formula	space group	case	functional	remark	result
orthorhombic aluminium tetraoxycarbide (Al$_4$CO$_4$)	Cmc2$_1$	substitutional gold impurity at the aluminum site (AuAl) (site 3 of 3), 1/24 substitution	DSH	-	calculated ε(lowest unoccupied) − ε(highest occupied) 3.252 eV
rhombohedral SrMg$_2$Pt	R3m	-	HISS	-	average DOS within approximately ±0.2 eV of the Fermi level 0.459 states/eV per atom; mean magnitude of the group velocity on the Fermi surface 7.349 10⁵ m/s
trigonal Co$_7$NiCu$_4$	P3m1	-	WC	doubtful: it includes the strain energy of another functional's geometry	enthalpy of formation 0.0 eV/atom
rhombohedral ordered Ag$_3$In$_{0.5}$Al$_{0.5}$(11$\bar{2}$0) surface	R$\bar{3}$	7.6 Å thin film	SOGGA	-	average DOS within approximately ±0.2 eV of the Fermi level 0.348 states/eV per atom
tetragonal MgPt$_5$Ag$_2$	I4/mmm	-	r2SCAN+SOC	doubtful: it includes the strain energy of another functional's geometry	enthalpy of formation -0.3 eV/atom
OsSbTe	P21/c	(010) surface, 9.8 Å film	optB88-vdW	-	E$_{vac}$ − E$_F$ 4.6 eV
MgHfAs$_2$	-	(11$\bar{2}$0) thin film, film thickness ~8 Å, plane indexed on the ordered lattice, Bi replacing the outermost As atoms	r²SCAN	-	E$_{vac}$ − E$_F$ 4.2 eV
trigonal SrMg$_2$F$_6$	P$\bar{3}$1m	-	PBEsol	-	volumetric mass density 3.394 g/cm3; mean nearest-neighbor separation 2.037 angstrom; cell length a 5.236 angstrom; lattice constant c 5.156 angstrom; average bond length from Mg to its 6 closest atoms 1.987 angstrom
trigonal CsAu$_3$S$_2$	P$\bar{3}$m1	substitutional phosphorus impurity at the sulfur site (PS), 1/12 substitution	r2SCAN+D3(BJ)-ATM	doubtful: it relaxed to a cell whose proportions differ from the given one's by over 8%	net spin magnetization integrated over the cell 1 μB; maximum local spin moment 0.289 μB
orthorhombic CrIn$_2$S$_4$	Imma	-	r²SCAN	-	mean atomic volume 22 Å^3/atom
tetragonal YNb$_2$Fe$_2$	I4/mmm	neutral interstitial nitrogen atom ($\mathrm{N_{i}}$), 25-atom simulation cell, with respect to the elemental phases	optB88-vdW	doubtful: it includes the strain energy of another functional's geometry	formation energy E$_f$ -1.4 eV
monoclinic UVMoO$_6$	Cm	-	PBEsol	doubtful: the cell and its end members may not have kept one structure	energy of mixing ΔE$_{mix}$ (reference states: UV$_2$O$_6$ and UMo$_2$O$_6$, both in space group C2/m) 67.11 meV per atom